ordered Hf$_{0.5}$Ti$_{0.5}$Se$_{2}$ (P$\bar{4}$m2, no. 115) / PET-OMAD-S (machine-learned potential) / energy of formation: -0.88 eV/atom
ScBN$_{2}$ (P$\bar{6}$2m, no. 189) / PBE+D2 / calculated band gap: 0.00 eV